First-principles data

Formula; Symmetry; Method; Result
TiGeO4; I41md; DFT-r2SCAN; "density 5.17 g/cm³; energy above competing phases 50 meV/atom; cohesive energy 5.84 eV/atom"
SrCu₂As₂; I4/mmm, No. 139; r2SCAN, for the best-conducting or the mean polarisation; energy of the lowest plasmon for the best-conducting or the mean polarisation 2.94 eV
Ti₂Nb₃; I4/mmm, No. 139; DFT-r2SCAN; "width of the hyperbolic range of photon energy 0.00 eV; chroma C* 4; lightness L* 76; redness a* 4; yellowness b* -1; least plasma energy over polarisations 4.64 eV"
ZrTeSe; P3m1; r2SCAN+D4; formation energy -1.32 eV per atom